r2SCAN predicts that B2 HgPr has a real part ε_1 of the complex permittivity for 633 nm light of -3.5 and an imaginary part of the dielectric function at 633 nm of 18.
r2SCAN+U gives Ca5Cr3O12Cl (P63) an n-type DOS effective mass of 9.2 m0, an effective density of states for electrons at T = 300 K of 7e+20 cm⁻³, an energy offset of the next same-spin conduction band of 0.00 eV, an energy separation to the opposite-spin conduction band minimum of 0.04 eV, a hole effective mass of 13 m0 and a DOS effective mass m*_DOS (holes) of 8.8 m0.